Within r²SCAN-D4//PBE0-D3(BJ), the gas-phase reaction MoF(OH)4 → Mo(OH)4 + F is found to have a reaction enthalpy for bond cleavage at 298 K of 477.4 kJ/mol. the gas-phase reaction Rh(thd)(C2H4)2 → Rh(C2H4)2 + thd (thd: 2,2,6,6-tetramethyl-3,5-heptanedionato) was studied in ωB97M(2)//PBE0-D3(BJ) (remark: not checked against measurements), where its reaction enthalpy for bond cleavage at 298 K equals 403.8 kJ/mol. Within r²SCAN-D4//PBE0-D3(BJ), the gas-phase reaction GeH2(CO) → GeH2 + CO (remark: not checked against measurements) is found to have a reaction enthalpy for bond cleavage at 298 K of 107.9 kJ/mol. the gas-phase reaction AlMe2(OiPr) → AlMe(OiPr) + Me was studied in CCSD(T)//PBE0-D3(BJ) (remark: not checked against measurements), where its reaction enthalpy for bond cleavage at 298 K equals 344.8 kJ/mol. Within ωB97M-V//PBE0-D3(BJ), the gas-phase reaction BCl2(NEtMe) → BCl2 + NEtMe (remark: not checked against measurements) is found to have a reaction enthalpy for bond cleavage at 298 K of 527.0 kJ/mol, a ΔrG (298 K, 1 bar) of 469 kJ/mol, a ΔrG (500 K, 1 bar) of 430 kJ/mol and a ΔrG (700 K, 1 bar) of 391 kJ/mol. the gas-phase reaction AlCl2(acac) → AlCl(acac) + Cl (acac: acetylacetonato) was studied in PBE0-D3(BJ) (remark: not checked against measurements), where its reaction enthalpy for bond cleavage at 298 K equals 513.9 kJ/mol and its molar reaction entropy Δ_rS_m at 298 K and 1 bar equals 145 J/(mol K). the gas-phase reaction Mg(OMe)2 → Mg(OMe) + OMe was studied in ωB97M-V//PBE0-D3(BJ) (remark: not checked against measurements), where its reaction enthalpy for bond cleavage at 298 K equals 390.9 kJ/mol, its ΔrG (298 K, 1 bar) equals 346 kJ/mol, its ΔrG (500 K, 1 bar) equals 313 kJ/mol and its ΔrG (700 K, 1 bar) equals 280 kJ/mol. the gas-phase reaction Ag(NEtMe) → Ag + NEtMe was studied in r²SCAN-D4//PBE0-D3(BJ) (remark: not checked against measurements), where its reaction enthalpy for bond cleavage at 298 K equals 116.7 kJ/mol. the gas-phase reaction Ir(acac)(C4H6) → Ir(C4H6) + acac (C4H6: butadiene, acac: acetylacetonato) was studied in r²SCAN-D4//PBE0-D3(BJ) (remark: not checked against measurements), where its reaction enthalpy for bond cleavage at 298 K equals 494.7 kJ/mol. Within ωB97M-V//PBE0-D3(BJ) in PySCF, the gas-phase reaction GaH3(PMe3) → GaH3 + PMe3 (remark: this method missed its lab check) is found to have a reaction enthalpy for bond cleavage at 298 K of 95.8 kJ/mol. the gas-phase reaction PCl2(OtBu) → PCl2 + OtBu was studied in r²SCAN-D4//PBE0-D3(BJ) (remark: not checked against measurements), where its reaction enthalpy for bond cleavage at 298 K equals 332.6 kJ/mol. Within ωB97M(2)//PBE0-D3(BJ), the gas-phase reaction MoCl(NH2)4 → Mo(NH2)4 + Cl is found to have a reaction enthalpy for bond cleavage at 298 K of 326.7 kJ/mol. the gas-phase reaction Si(NMe2)3(OiPr) → Si(NMe2)3 + OiPr was studied in r²SCAN-D4//PBE0-D3(BJ) (remark: not checked against measurements), where its reaction enthalpy for bond cleavage at 298 K equals 476.4 kJ/mol. Within r²SCAN-D4//PBE0-D3(BJ), the gas-phase reaction Pt(dmp)2 → Pt(dmp) + dmp (dmp: 3-dimethylaminopropyl) (remark: not checked against measurements) is found to have a reaction enthalpy for bond cleavage at 298 K of 396.3 kJ/mol. Within CCSD(T)//PBE0-D3(BJ), the gas-phase reaction P(SiH3)Cl2 → PCl2 + SiH3 is found to have a reaction enthalpy for bond cleavage at 298 K of 251.5 kJ/mol. the gas-phase reaction BiH2(NH2) → BiH2 + NH2 was studied in r²SCAN-D4//PBE0-D3(BJ) (remark: not checked against measurements), where its reaction enthalpy for bond cleavage at 298 K equals 201.3 kJ/mol.